DFT results

CuLaMgS₃ [P2₁/m, #11] by DFT (r2SCAN) -> elastic modulus c46 -2.7 GPa